DFT results

With r2SCAN meta-GGA, we obtain for Sc3P (space group Pnma) a shear modulus of 51.4 GPa, a Young's modulus of 126 GPa, a Poisson ratio of 0.23, a density of 3.34 g/cm³, a hydrostatic bulk modulus of 76.2 GPa and a universal anisotropy index of 0.57.

With r²SCAN+U, we obtain for Ta₂MnZn₂O₈ (space group C2/c) a shear modulus of 52.2 GPa, a Young's modulus of 140 GPa, a Poisson ratio of 0.34, a density of 7.48 g/cm³, a hydrostatic bulk modulus of 143 GPa and a universal anisotropy index of 0.63.

With r2SCAN meta-GGA, we obtain for NbNi12Sb3 (space group P4/mmm) a shear modulus of 77.4 GPa, a Young's modulus of 205 GPa, a Poisson ratio of 0.32, a density of 9.67 g/cm³, a hydrostatic bulk modulus of 191 GPa and a universal anisotropy index of 0.18.

Calculations on VAs₂O₇ (space group P2₁) with r²SCAN+U yield a shear modulus of 31.7 GPa, a Young's modulus of 79.9 GPa, a Poisson ratio of 0.26, a density of 3.78 g/cm³, a hydrostatic bulk modulus of 44.5 GPa and a universal anisotropy index of 2.7.

With r2SCAN meta-GGA, we obtain for rock-salt dysprosium monoarsenide a shear modulus of 59.5 GPa, a Young's modulus of 144 GPa, a Poisson ratio of 0.21, a density of 8.07 g/cm³, a hydrostatic bulk modulus of 83.8 GPa and a universal anisotropy index of 0.50.

With r2SCAN meta-GGA, we obtain for Ba2SrCaPd (space group P4/mmm) a shear modulus of 10.0 GPa, a Young's modulus of 25.4 GPa, a Poisson ratio of 0.27, a density of 3.58 g/cm³, a hydrostatic bulk modulus of 18.3 GPa and a universal anisotropy index of 0.13.

With r²SCAN+rVV10, we obtain for Sn₈Ba₁₃Si₆As₂₂ (space group I-42m) a shear modulus of 18.9 GPa, a Young's modulus of 48.7 GPa, a Poisson ratio of 0.29, a density of 5.29 g/cm³, a hydrostatic bulk modulus of 37.3 GPa and a universal anisotropy index of 1.0.

With r2SCAN meta-GGA, we obtain for HfRhCu2 (space group I4/mmm) a shear modulus of 61.0 GPa, a Young's modulus of 164 GPa, a Poisson ratio of 0.35, a density of 11.9 g/cm³, a hydrostatic bulk modulus of 179 GPa and a universal anisotropy index of 0.97.

With r2SCAN meta-GGA, we obtain for PtRhMgSc (space group F-43m) a shear modulus of 31.9 GPa, a Young's modulus of 89.0 GPa, a Poisson ratio of 0.40, a density of 9.53 g/cm³, a hydrostatic bulk modulus of 143 GPa and a universal anisotropy index of 7.9.

With r2SCAN meta-GGA, we obtain for Sn₂Al₄Y₃ (space group P-62m) a shear modulus of 42.3 GPa, a Young's modulus of 107 GPa, a Poisson ratio of 0.26, a density of 5.03 g/cm³, a hydrostatic bulk modulus of 74.5 GPa and a universal anisotropy index of 0.24.

Calculations on HgMnS₄C₄N₄ (space group I-4) with r2SCAN meta-GGA yield a shear modulus of 4.4 GPa, a Young's modulus of 11.3 GPa, a Poisson ratio of 0.29, a density of 2.85 g/cm³, a hydrostatic bulk modulus of 6.1 GPa and a universal anisotropy index of 3.3.

Calculations on Sn₃IrY₃ (space group C2/m) with r2SCAN meta-GGA yield a shear modulus of 40.9 GPa, a Young's modulus of 106 GPa, a Poisson ratio of 0.29, a density of 7.73 g/cm³, a hydrostatic bulk modulus of 84.7 GPa and a universal anisotropy index of 0.39.

With r2SCAN meta-GGA, we obtain for AgPdLa₂As₂O₂ (space group P-4m2) a shear modulus of 35.9 GPa, a Young's modulus of 94.3 GPa, a Poisson ratio of 0.31, a density of 7.32 g/cm³, a hydrostatic bulk modulus of 80.8 GPa and a universal anisotropy index of 0.53.

With r2SCAN meta-GGA, we obtain for SrYPt2Ga2 (space group P-3m1) a shear modulus of 28.7 GPa, a Young's modulus of 77.2 GPa, a Poisson ratio of 0.34, a density of 8.89 g/cm³, a hydrostatic bulk modulus of 76.7 GPa and a universal anisotropy index of 0.36.

With r2SCAN meta-GGA, we obtain for zinc fluosilicate (space group P-31c) a shear modulus of 40.0 GPa, a Young's modulus of 95.3 GPa, a Poisson ratio of 0.19, a density of 4.02 g/cm³, a hydrostatic bulk modulus of 49.6 GPa and a universal anisotropy index of 0.62.

Calculations on C₈H₇CoN₃O₂S₂ (space group P-1) with r²SCAN+rVV10 yield a shear modulus of 4.7 GPa, a Young's modulus of 12.9 GPa, a Poisson ratio of 0.36, a density of 1.85 g/cm³, a hydrostatic bulk modulus of 12.8 GPa and a universal anisotropy index of 5.0.

With r2SCAN meta-GGA, we obtain for Tl₂Pd₃S₂ (space group R-3m) a shear modulus of 17.1 GPa, a Young's modulus of 46.9 GPa, a Poisson ratio of 0.37, a density of 9.30 g/cm³, a hydrostatic bulk modulus of 60.8 GPa and a universal anisotropy index of 0.67.

Calculations on GaY₃ (space group Immm) with r2SCAN meta-GGA yield a shear modulus of 37.3 GPa, a Young's modulus of 90.1 GPa, a Poisson ratio of 0.21, a density of 5.01 g/cm³, a hydrostatic bulk modulus of 50.9 GPa and a universal anisotropy index of 0.33.

In the lab, InP3O9 (monoclinic, Cc) shows a density of 3.41 g/cm³ (experimental density). With r2SCAN meta-GGA, we obtain for C-type InP3O9 (space group Cc) a shear modulus of 37.2 GPa, a Young's modulus of 89.7 GPa, a Poisson ratio of 0.21, a density of 3.38 g/cm³, a hydrostatic bulk modulus of 49.9 GPa and a universal anisotropy index of 0.39.

With r²SCAN+rVV10, we obtain for Ba5As2O2 (space group Ima2) a shear modulus of 17.2 GPa, a Young's modulus of 45.5 GPa, a Poisson ratio of 0.32, a density of 5.05 g/cm³, a hydrostatic bulk modulus of 43.0 GPa and a universal anisotropy index of 0.24.

With r2SCAN meta-GGA, we obtain for Co₃Hf₂Sc (space group P4/mmm) a shear modulus of 81.2 GPa, a Young's modulus of 203 GPa, a Poisson ratio of 0.25, a density of 10.1 g/cm³, a hydrostatic bulk modulus of 136 GPa and a universal anisotropy index of 0.02.

As measured, BeNaSb (P63/mmc) has a density of 3.71 g/cm³ (Ni2In type, directly measured density). Calculations on BeNaSb (space group P6₃/mmc) with r2SCAN meta-GGA yield a shear modulus of 27.2 GPa, a Young's modulus of 65.4 GPa, a Poisson ratio of 0.20, a density of 3.68 g/cm³, a hydrostatic bulk modulus of 30.5 GPa and a universal anisotropy index of 2.8.

With r2SCAN meta-GGA, we obtain for Al₃AuCa₃Ge₂ (space group P-62m) a shear modulus of 57.3 GPa, a Young's modulus of 135 GPa, a Poisson ratio of 0.18, a density of 4.86 g/cm³, a hydrostatic bulk modulus of 69.2 GPa and a universal anisotropy index of 0.12.

Calculations on ZrNi2Al5 (space group I4/mmm) with r2SCAN meta-GGA yield a shear modulus of 95.0 GPa, a Young's modulus of 230 GPa, a Poisson ratio of 0.21, a density of 4.93 g/cm³, a hydrostatic bulk modulus of 131 GPa and a universal anisotropy index of 0.07.